Cu7InO4 [P2/m]
functional: DFT (PBEsol)
formation energy: -0.42 eV per atom

Pd6Si2Ge [P-62c]
functional: SevenNet-0 (machine-learned potential)
formation energy: -0.63 eV per atom

TiSiO4 [P-421m]
functional: DFT (PBE)
formation energy: -2.73 eV per atom

NiCoCaP2 [I-4m2]
functional: MACE-MPA-0 (machine-learned potential)
formation energy: -0.83 eV per atom

NbWP2Cl2 [P-6m2]
functional: rev-vdW-DF2
formation energy: -0.11 eV per atom

TiPt2S6 [P-3m1]
functional: PBE+D3(BJ)
formation energy: -0.76 eV per atom

MgCdZnS3 [P3m1]
functional: DFT-LDA
remark: doubtful: it includes the strain energy of another functional's geometry
formation energy: -0.90 eV per atom

K2PbCuBr6 [Fm-3m]
functional: DFT (PBEsol)
formation energy: -1.14 eV per atom

Ga5InP3Sb3 [Cm]
functional: DFT (PBEsol)
formation energy: -0.17 eV per atom

Sn2SiGeO8 [Pmmm]
functional: r2SCAN meta-GGA
formation energy: -1.97 eV per atom

In3Cu [Pm-3m]
functional: r2SCAN meta-GGA
remark: doubtful: it includes the strain energy of another functional's geometry
formation energy: 0.18 eV per atom

AlGa3In3Sb7 [R3m]
functional: PET-MAD-S 1.6+D3(BJ) (machine-learned potential)
formation energy: -0.19 eV per atom